Simulation summary

## hexagonal La2O3 (space group P-3m1), interstitial H next to interstitial O, charge 0, spin 1/2, about Cs symmetry, nucleus: O with 1 H at 1.47 Å and 4 La at 2.30 to 3.02 Å, part of the defect, 2.02 Å from the atom with the most spin
HSE06 results
remark: this charge is never the stable one
integrated p spin density inside the atomic PAW sphere: 0.375 electrons

## ion-pair process e⁻ + W(CO)5(PH3) → [W(CO)4(PH3)]⁻ + [CO]⁺ + e⁻ (gas phase)
PBE0-D3(BJ)//ωB97X-D3(BJ) results
remark: not checked against measurements
0 K thermochemical limit for the reaction: 14.23 eV

## the product complex of the gas-phase silylation TiF4 + SiHCl3 → Ti(SiCl3)F3 + HF, singlet
r2SCAN-D4//ωB97X-D3(BJ) results
remark: not checked against measurements
enthalpy at 298 K with respect to the infinitely separated reactants: 157.7 kJ mol⁻¹

## SF6 on Si(100)(2×1) with a single NH2 and a single H on each dimer, the NH2 groups aligned on one side of the row, intact molecule, surface coverage 0.85 nm^-2
r2SCAN+rVV10 results
remark: at best metastable, as a reacted form is lower in r2SCAN+rVV10
net Bader charge of the adsorbate: -0.03 e
shift in the local vacuum level above the surface upon adsorption: -0.03 eV

## a-Al2O3, one He atom
transition-state theory on r2SCAN on r2SCAN+rVV10 geometries results
remark: not checked against measurements; a learned potential made the glass; uncertain by an order of magnitude or more; a real film may be far more permeable
log10 of the permeability coefficient in mol/(m·s·Pa) at infinite dilution and 25 °C, median over 5 simulation cells: -41.6
log10 of the permeability coefficient in mol/(m·s·Pa) at infinite dilution and 200 °C, median over 5 simulation cells: -31.2
log10 of the permeability coefficient in mol/(m·s·Pa) at infinite dilution and 400 °C, median over 5 simulation cells: -26.0

## Cl replacing Al at the coincidence interface between NiAl(110) and Ru(0001), most stable site, 1 solute atom per 0.93 nm² of interface area, commensurate at 8:15 surface cells, rotation 30°, ε(Ru) = -0.2% and -2.2%
r2SCAN results
remark: an idealized interface, with no sites tried inside the Ru
r_min(Cl–Ni) measured from the solute: 2.26 Å
r_min(Cl–Ru) measured from the solute: 2.33 Å
r_min(Cl–Al) measured from the solute: 2.81 Å
Cl solute charge from Bader analysis: -0.61 e
Voronoi cell volume of the Cl solute: 13.6 Å³

## a 2-atom Ir cluster on α-cristobalite SiO2(101) with 4.9 F per nm²
r2SCAN+rVV10 results
remark: this method missed its lab check; reactions weren't searched for, so a lower one may exist
ΔE (surface-bond-breaking vs lowest-energy intact configuration): -0.80 eV

## periodic bulk crystal of InF3 (space group R-3c), etch reaction InF3(s) + 2 H(Me2amd)(g) → InF(Me2amd)2(g) + 2 HF(g) (Me2amd = N,N'-dimethylacetamidinate)
rev-vdW-DF2//r2SCAN+rVV10 results
remark: only r2SCAN+rVV10 has a lab check's verdict
overall reaction energy, normalised to the number of atoms removed: 2.20 eV

## neutral Ag atom interacting with a neutral I atom in vacuum, lowest state found, head-on (180° c.m. scattering), c.m. energies
scalar-relativistic PBE0 results
remark: not checked against measurements
r_min(E = 1 eV): 1.978 Å
r_min(E = 3 eV): 1.891 Å
r_min(E = 10 eV): 1.715 Å
r_min(E = 30 eV): 1.494 Å
r_min(E = 100 eV): 1.227 Å
r_min(E = 300 eV): 0.987 Å

## clean W(110), reaction Hf(MeCp)2Me(OMe) → C14H19HfO* + H* (by C-H scission; Hf(MeCp)2Me(OMe) = methoxo(methyl)bis(methylcyclopentadienyl)hafnium) at a full inhibitor layer of 3-hexyne (bound by hexyne → C6H9* + ½ H2; 3.4 per nm²), lateral cell area 1.48 nm², under 10 Pa of gas
transition-state theory on optB88-vdW//r2SCAN+rVV10 results
remark: not checked against measurements; a product has no bond to the surface, and might desorb; with estimated vibrations
log10(k_rev/s⁻¹) at 250 °C: 4.7

## cerium-doped tetragonal-phase ZrO2 (P42/nmc), doping level 6.25% of cation sites, Zr30Ce2O64 SQS supercell, one configuration, matched to the polar phase's (111) plane at -1% biaxial strain, own lowest-energy orientation
r2SCAN+rVV10 results
mean Z* of Ce: 5.41 e
mean Z* of Zr: 5.48 e
mean Z* of O: -2.74 e

## Ni substituting for Mo in free-standing monolayer 2H-MoS2
r2SCAN+rVV10 results
remark: such values missed their lab check
double acceptor level (2−/−) above E_v: 2.22 eV
double acceptor level (2−/−) below E_c: -0.45 eV
vacuum-aligned ε(-1/-2): -3.94 eV